Task: estimate the DD-r²SCANH with spin-orbit coupling result for sodium orthoplumbate [P1̄, #2].
Answer: offset of the lowest direct gap above the band gap computed with DD-r²SCANH 0.00 eV

Task: estimate the HSE06 result for ScBeAlC₂ [P3m1, #156].
Answer: calculated smallest direct band-gap energy Eg,dir 2.45 eV

Q: What does r²SCAN+rVV10 give for Ca(OH)I [Pnma, #62]?
A: The STH binding energy is 0.29 eV and the self-trapped hole (STH) level above Ev is 1.30 eV.

Task: estimate the HSE06 result for NaTaTe2 [P21/m].
Answer: calculated bandgap energy 0.00 eV

Task: estimate the r²SCAN+rVV10 result for LaAgTe₂ [P4̄2₁m, #113].
Answer: ρ 6.29 g/cm³, formation energy ΔEcp relative to the most competing phases 82 meV/atom and cohesive energy per atom 4.23 eV/atom

Task: estimate the golden-rule ionisation rates on PBE orbitals with energies matched to HSE06 result for a 1 µm In₂AsP film with a doping density of 2 × 10^15 cm^-3.
Answer: threshold energy for electron-initiated impact ionization 3.47 eV

Task: estimate the VASP (PBEsol with hybrid band edges) result for Si, doped with 10^17.2 cm⁻³ Ga, grown at 850 °C (remark: an upper limit).
Answer: log10 of the compensating charge density in cm⁻³ 12

Q: What does VASP (PBEsol with hybrid band edges) give for 4H-SiC, doped with 10^18.95 cm⁻³ Al, grown at 1900 °C with anion share 1?
A: The log₁₀ of the hole density in cm⁻³ is 16.60, the log10 of the compensating charge density in cm⁻³ is 15.18 and the supersaturation expressed as a chemical potential difference is -0.758 eV.